BaCdSeSO8 (P1) by hybrid DFT (HSE06) => theoretical band gap 5.49 eV
BaIrAlO6(11-20) surface (P312, trigonal), 7.6 Å film by r²SCAN+D3(BJ) => theoretical band gap 0.19 eV
Cd2Zn2Se3Te (R3m), (11-20) surface, 4.2 Å film by DFT (r2SCAN) => theoretical band gap 2.43 eV
Pt5Ag4 (I4/mmm), (100) surface, 8.5 Å film by hybrid DFT (HSE06) => theoretical band gap 0.00 eV
In2S2Se (R-3m), sheet, 2 layers by HSE06+D3 (remark: doubtful: the cells may differ in a second way, such as a distortion that only some of them made, so their differences needn't come from the stated change) => theoretical band gap 1.73 eV
ordered In1.5Al0.5O3(11-20) surface (P-6m2, hexagonal), 3.4 Å film by hybrid DFT (HSE06) => theoretical band gap 3.22 eV
CoPtNi2(100) surface (I-4m2, tetragonal), 7.2 Å film by hybrid DFT (HSE06) => theoretical band gap 0.00 eV
HfTa2Nb2, (0001) surface slab, about 10 Å thick (on the ordered crystal's own axes), with Ti for the outermost Ta by LDA+SOC => theoretical band gap 0.00 eV
PtAgBi2(10-10) surface (P-3m1, trigonal), 3.8 Å film by HSE12 => theoretical band gap 0.00 eV
K2O (P42/mnm, tetragonal) by r²SCAN+D3(BJ) => theoretical band gap 0.94 eV
ordered Hf1.5Zr0.5Ni2GaSb (C2, monoclinic) by DFT-PBEsol => theoretical band gap 0.48 eV
Mg2CdSe2Te (Cmc21), (100) surface, 6.5 Å film by hybrid DFT (HSE06) => theoretical band gap 3.26 eV
Cs2MgBr4 (I4/mmm, tetragonal) by hybrid DFT (HSE06) => theoretical band gap 4.89 eV
TaMoS4 (Pmma, orthorhombic), 2D slab, 2 layers by DFT (r2SCAN) => theoretical band gap 0.00 eV
BaAlSnH, (11-20) surface slab, about 11 Å thick (on the ordered crystal's own axes) by DFT (LDA) => theoretical band gap 0.27 eV
TiTa2NbC4(110) surface (P4mm, tetragonal), 11.0 Å film by hybrid DFT (HSE06) => theoretical band gap 0.00 eV
CaPtAl(010) surface (Pbcm, orthorhombic), 11.3 Å film by r²SCAN+SOC => theoretical band gap 0.00 eV
TeSe2 (C2, monoclinic) by HSE06+D3 => theoretical band gap 1.59 eV
Ba2HgPSb (P21/m), (100) surface, 7.6 Å film by r²SCAN+SOC => theoretical band gap 0.64 eV
V6Mo2Mn(001) surface (C2/m, monoclinic), 12.6 Å film by hybrid DFT (HSE06) => theoretical band gap 0.00 eV
Ta2VC2(11-20) surface (R-3m, rhombohedral), 7.7 Å film by HISS+SOC => theoretical band gap 0.00 eV
Ag2AlBO4(100) surface (I-4, tetragonal), 4.8 Å film by optPBE-vdW => theoretical band gap 1.72 eV
AcCdAsO (P4/nmm, tetragonal) by DFT (r2SCAN) => theoretical band gap 1.39 eV
Ca2RuZn6(0001) surface (P-3m1, trigonal), 11.6 Å film by hybrid DFT (HSE06) => theoretical band gap 0.00 eV
As2PTe3 (Cm, monoclinic) by HSE06+D3(BJ) => theoretical band gap 0.00 eV
SrRu2GeAs (I4mm), (100) surface, 6.3 Å film by hybrid DFT (HSE06) => theoretical band gap 0.00 eV
ordered Mg0.25Cd0.75Se0.25Te0.75 (Cm, monoclinic) by GAM => theoretical band gap 0.88 eV
FePt2, (10-10) surface slab, about 15 Å thick by DFT-PBEsol => theoretical band gap 0.00 eV
Cs3K2LiBi2 (R-3m) by hybrid DFT (HSE06) => theoretical band gap 0.96 eV
HgSb2(110) surface (I41/amd, tetragonal), 6.2 Å film by hybrid DFT (HSE06) => theoretical band gap 0.00 eV
V-phase Sc2AlSi2 by hybrid DFT (HSE06) => theoretical band gap 0.00 eV
K2NaIrBr6 (C2/m, monoclinic) by hybrid DFT (HSE06) => theoretical band gap 3.18 eV